First-principles data

dimagnesium germanide in P-62m
functional: DFT (PBEsol)
calculated band gap: 0.00 eV
expt.: Mg2Ge (antifluorite, Fm-3m): band gap 0.54 eV (298 K, indirect)

TaW₇ in Pm-3
functional: OFR2
remark: doubtful
density of states within about 0.4 eV of the Fermi level: 0.495 states/eV per atom

ScNiAlO4 in Imma, neutral Ni vacancy, 28-atom cell
functional: r2SCAN+rVV10
remark: not the ground state
net spin moment of the cell: 4 μB
largest spin moment on one atom: 1.608 μB

RhPt₂In₄ in C2/m
functional: r2SCAN meta-GGA
lattice constant a: 7.197 Å
lattice constant b: 4.162 Å
lattice constant c: 10.01 Å
density: 10.86 g/cm³
mean distance to the nearest neighbour: 2.709 Å
mean distance from In to its 6 nearest neighbours: 2.802 Å

Nb2MoCrN4 in Pm, neutral N vacancy (next to 3 Cr and 3 Nb), 32-atom cell
functional: HSE06 hybrid DFT
net spin moment of the cell: 0.034 μB
largest spin moment on one atom: 2.896 μB

Y₂AuIn₈ in Cmmm, neutral Au_Y center, 33-atom simulation cell, with respect to the elemental phases
functional: SG4
remark: doubtful: it includes the strain energy of another functional's geometry
defect formation energy: 2.09 eV

Mg₅Ag₆Cd in C2/m
functional: HSE06 hybrid DFT
volume: 18.5 Å³ per atom

ZrAg2In in Fm-3m
functional: BEEF-vdW
density of states within about 0.2 eV of the Fermi level: 0.392 states/eV per atom
mean Fermi velocity: 6.168 10⁵ m/s

chlorothiodithiazyl chloride in P2₁, ultrathin sheet, 3-layer slab
functional: HSE06+D3
cleavage energy: 0.20 J/m²

VSnS₂Se₂ in P2/m
functional: r2SCAN+D3(BJ)
net moment: 0.18 μB per atom

RbNiC₂N₂Br in I4/mmm, neutral V_Rb center, 28-atom host supercell
functional: r2SCAN meta-GGA
mean outward shift of the defect site's first shell of neighbours: -0.030 Å
largest shift of a host atom: 0.146 Å

HfRuGe in Cc, As substituting for Ge (next to 3 Hf and 6 Ru), 1 in 12
functional: r2SCAN+SOC
remark: doubtful: it includes the strain energy of another functional's geometry
substitution energy: -0.12 eV

nickel(II) metavanadate in C2/c, (001) surface, slab thickness = 10.6 Å
functional: DFT (PBEsol)
electron affinity: 6.74 eV

Y₄CoPd in C2/c
functional: SevenNet-l3i5 (machine-learned potential)
volume: 24.9 Å³ per atom

TaSe₂H in R3m, ultrathin sheet, 3-layer slab
functional: HSE06+D3
height between the outermost atoms: 16.98 Å
mean spacing of the layers: 6.752 Å

SrCa3Au4 in P4/mmm
functional: MS-B86bl
density of states within about 0.4 eV of the Fermi level: 0.604 states/eV per atom